Computed values

rev-vdW-DF2 predicts that atomic hydrogen adsorbed on the aluminum-terminated (110) surface of Al$_{3}$Ti (H at its most stable site, 1.4 atoms/nm²) has a h_H above the clean-surface top atomic plane of 0.04 angstrom, a minimum H–Al interatomic distance of 1.84 angstrom, a minimum H–Ti interatomic distance of 1.89 angstrom and a Bader effective charge of H of -0.88 e.

one-shot HSE06 on r2SCAN+rVV10 orbitals and geometries gives a vacuum-separated HfO$_{2}$ (101) slab containing 6 cation planes and constructed from the tetragonal structure (space group P42/nmc) (indexed on a 3.6 × 3.6 × 5.2 Å cell, 1×2 cell, bare, doped with 2 Y for Hf and 1 O vacancy per 89 Å² cell, dopants in the outermost cation layer) (remark: not checked against measurements; the doped film is only metastable) an energy of solution of cubic bixbyite Y$_{2}$O$_{3}$ with formation of monoclinic HfO$_{2}$ of -1.116 eV per Y.

ωB97M-V//ωB97X-D3(BJ) predicts that the gas-phase reaction Al(CH3)3 + Si(O)(OSiH3)2 → Al(OSi(CH3)(OSiH3)2)(CH3)2 (second reactant: a molecular model of a silanone, which is an Si=O; surface modeled: silica) (remark: not checked against measurements; the new group bends back onto the metal, which a surface may not allow) has an enthalpy of reaction at 298 K of -370.2 kJ/mol, a Gibbs free energy of reaction at 100 °C and 1 bar of -298.7 kJ/mol, a Gibbs free energy of reaction at 200 °C and 1 bar of -280.1 kJ/mol, a Gibbs free energy of reaction at 300 °C and 1 bar of -261.8 kJ/mol and a Gibbs free energy of reaction at 400 °C and 1 bar of -243.8 kJ/mol.

LDA on r2SCAN geometries predicts that the coherent twin boundary on (111) in Si (Fd-3m) (under 2% tensile biaxial strain in the plane) (remark: not checked against measurements) has a fault energy per unit area of 21.5 mJ/m².